First-principles data

Formula & System & Theory & Remark & Result \\
\hline
reaction Al(N(CH3)2)(acac)* → Al(N(CH3)2)* + acac* on Al/Cu-terminated η2-CuAl(001) (axes b < c < a) & acac: acetylacetonate & RPBE//rev-vdW-DF2 & this method puts whole depositions too far uphill & reaction energy with each species adsorbed separately 0.25 eV \\
fluorine-terminated germanium (111) with one Ge-F bond per top-layer atom & etch step H(g) → H (on the site's neighbour Ge), with the surface's Ge-Ge parted (the first reaction of H• near the Ge-Ge back bond of (*Ge)3GeF), lateral cell size: 1.25 nm² & RPBE//r2SCAN+rVV10 & not checked against measurements; a state is metallic, and so sensitive to the k-mesh; a structure isn't fully relaxed & energy of the product state with respect to the non-interacting reactants -1.12 eV \\
dissociation of adsorbed CH$_{3}$CH$_{2}$OH into adsorbed CH$_{2}$CH$_{2}$OH and H on PF$_{3}$-precovered Ir(111) (2.9 PF$_{3}$ per nm²) & periodic surface cell of 1.03 square nanometres & optB88-vdW//rev-vdW-DF2 & not checked against measurements & reaction energy with each species adsorbed separately -0.10 eV \\
the reaction Al(iPr-amd)I* → Al(iPr-amd)* + I* on Al/Cu-terminated θ-CuAl2(101) & iPr-amd: N,N'-diisopropylacetamidinate & RPBE//rev-vdW-DF2 & this method puts whole depositions too far uphill & reaction energy with each species adsorbed separately -0.45 eV \\
reaction Ni(iPr-dad)2* → Ni(iPr-dad)* + iPr-dad* on Ni/Si-terminated NiSi(010) (axes b < a < c) & iPr-dad: 1,4-diisopropyl-1,4-diazabutadiene & optB88-vdW//rev-vdW-DF2 & this method puts whole depositions too far uphill; the surface itself rearranges & reaction energy with each species adsorbed separately -2.43 eV \\
amorphous HfSiO4 & reaction Hf-O + HBr → Hf-Br + H-O of one molecule with one Hf-O bond, at one 1.99 Å bond picked for a low transition state, with the attacked Hf bonded to 5 O, and the leaving O to 1 Si and 1 Hf at an angle of 109° to the bond & rev-vdW-DF2 on r2SCAN+rVV10 geometries & the same calculation in r2SCAN+rVV10 missed its lab check on reaction energies; a learned potential made the glass; other bonds change too; the search is unsure in glasses with a metal; the attacked bond doesn't fully break & ΔE$_{rxn}$ (vs. free molecule + empty glass, negative = favourable) -0.69 eV \\
reaction I2* → 2 I* on Al-terminated D023-ZrAl3(110) & - & rev-vdW-DF2 & not checked against measurements & reaction energy with each species adsorbed separately -2.43 eV \\
H$_{2}$* dissociation to 2 H* on Ru(0001) + 1.9 Me-amd/nm² & 1.59 nm² cell, Me-amd: N,N'-dimethylacetamidinate & rev-vdW-DF2 & not checked against measurements & reaction energy with each species adsorbed separately -0.58 eV \\
H$_{2}$* → 2 H* on the (110) facet of IrAl, Al/Ir-terminated and precovered with 11.7 H per nm² & periodic surface cell of 1.02 square nanometres & r2SCAN+rVV10//rev-vdW-DF2 & not checked against measurements & reaction energy with each species adsorbed separately -1.33 eV \\
elementary step Al(N(CH$_{3}$)$_{2}$)2(C5H5)* → Al(N(CH$_{3}$)$_{2}$)2* + C5H5* over RuAl(110) with mixed Al/Ru termination & - & rev-vdW-DF2 & this method puts whole depositions too far uphill; an adsorbate's ring lies on the surface, and has nearly left its metal & reaction energy with each species adsorbed separately 0.17 eV \\
cleavage of surface-bound AlF into adsorbed Al and F atoms on the Al-terminated (100) facet of NiAl & - & RPBE//rev-vdW-DF2 & this method puts whole depositions too far uphill & reaction energy with each species adsorbed separately -0.13 eV \\
amorphous Si3N4 with 4.3 F and 4.3 NH per nm² & etch step (*N)2SiF2 + ClF3(g) → (*N)SiF3 + *N(ClF2) (ClF3 breaking the Si-N back bond; once the site has reacted with 1 HF), at the Si that starts bonded to F at 1.58, F at 1.58, N at 1.72 and N at 1.74 Å, whose 1.72 Å bond breaks, 1.16 nm² cell & r2SCAN+rVV10 & not checked against measurements; its edge-sharing tetrahedra may be unusually reactive; one patch of a glass that a learned potential made; one site of one small amorphous model; the surface is metastable, as it has a lower form & energy of the product state with respect to the non-interacting reactants -2.22 eV \\
elementary step Ti(CH$_{2}$)(CH$_{3}$)* → Ti(CH$_{3}$)* + CH$_{2}$* on Ti$_{5}$Si$_{3}$(0001) with mixed Si/Ti termination & - & r2SCAN+rVV10//rev-vdW-DF2 & this method puts whole depositions too far uphill; run without spin, with rev-vdW-DF2's change with spin added; the program warned about an electronic state & reaction energy with each species adsorbed separately -0.29 eV \\
RhCl(CO)$_{2}$* + BH$_{2}$* → Rh(CO)$_{2}$* + BH$_{2}$Cl* on Rh(100) & - & optB88-vdW//rev-vdW-DF2 & this method puts whole depositions too far uphill & reaction energy with each species adsorbed separately 0.51 eV \\
Si(110), with one H on each top Si atom & etch step (*Si)(*SiH)2SiH + F2(g) → (*Si)(*SiH)2SiF + HF(g) (F2 replacing H), 1.25 nm² cell & RPBE//r2SCAN+rVV10 & not checked against measurements & ΔE (separated reactants → separated products) -6.25 eV \\
the reaction Hf(CH3)* + H* → Hf* + CH4* on Hf/N-terminated HfN(100) & - & r2SCAN+rVV10//rev-vdW-DF2 & this method puts whole depositions too far uphill & reaction energy with each species adsorbed separately 1.12 eV \\
reaction CH$_{2}$CH* → CH$_{2}$* + CH* on Mo/Si-terminated tetragonal MoSi$_{2}$(110) & - & rev-vdW-DF2 & not checked against measurements & reaction energy with each species adsorbed separately -0.68 eV \\
elementary step CH$_{3}$CCCHCCHCH* → CHCHCCHC* + CH$_{3}$C* on CoSi$_{2}$(110) with mixed Co/Si termination & - & RPBE//rev-vdW-DF2 & not checked against measurements & reaction energy with each species adsorbed separately 0.12 eV \\
F/H-terminated AlN(10$\bar{1}$0) (one F per surface Al, one H per surface N) & etch step *Al + *NH2 + HBr(g) → *Al-Br + NH3(g) (HBr turning NH2 into NH3; once the site has reacted with 1 HBr), lateral cell size: 0.93 nm² & r2SCAN+rVV10 & not checked against measurements; includes the relief of any strain from the step before; the reference surface relaxed to a lower form & ΔE (separated reactants → separated products) 0.56 eV; reaction energy from separated reactants to adsorbed products 2.48 eV \\
amorphous SiOCN with 11% H (modelled as Si40O40N18C10H14) & reaction Si-N + HBr → Si-Br + H-N of one molecule with one Si-N bond, at one 1.69 Å bond picked for a low transition state, with the attacked Si bonded to 2 O and 2 N, and the leaving N to 1 H and 2 Si at angles of 117° and 135° to the bond & PBE0-D3(BJ) on r2SCAN+rVV10 geometries & the same calculation in r2SCAN+rVV10 missed its lab check on reaction energies; the glass is a bond-switching model; the attacked bond doesn't fully break & ΔE$_{rxn}$ (vs. free molecule + empty glass, negative = favourable) -0.55 eV \\
otherwise hydrogen-terminated diamond (110) & reaction BH2* → BH* + H* (decomposition of an adsorbed fragment; the group's H moves to a surface C atom that is bonded to its site) at two bonded surface atoms (C-BH2 and bare C), computational cell spanning 1.07 nm^2 & HSE06-D3(BJ)//r2SCAN+rVV10 & not checked against measurements; other bonds change too; the surface rearranged as it relaxed & ΔE$_{rxn}$ 0.14 eV \\
reaction MoCp(CO)(NO)* → MoCp(NO)* + CO* on Mo(111) & - & rev-vdW-DF2 & this method puts whole depositions too far uphill & reaction energy with each species adsorbed separately 0.17 eV \\
Langmuir–Hinshelwood step Si$_{3}$H$_{8}$* + F* → SiH$_{3}$SiH$_{2}$SiH$_{2}$* + HF* on Si-terminated ZrSi$_{2}$(021) (axes c < a < b) & - & r2SCAN+rVV10//rev-vdW-DF2 & not checked against measurements; an adsorbed state has a lower form, perhaps behind a barrier; a pose with a barely broken bond is lower & reaction energy with each species adsorbed separately 0.16 eV \\
CHCHCCHCH$_{2}$CHC + O → CCHCH$_{2}$CHCCHC + OH reaction with all species adsorbed on Pt(111) & - & rev-vdW-DF2 & not checked against measurements & reaction energy with each species adsorbed separately 0.25 eV \\